| crystal | space group | method | σ_abs/V for a small spherical nanoparticle in water at λ = 400–700 nm [μm²/μm³] | σ_abs/V for a small spherical nanoparticle in water at λ = 700–1350 nm [μm²/μm³] |
|---|---|---|---|---|
| monoclinic Ca2In3Rh2 | C2/m | r2SCAN | 20 | 6.4 |
| V3Fe | Pm-3n | r2SCAN | 10 | 2.5 |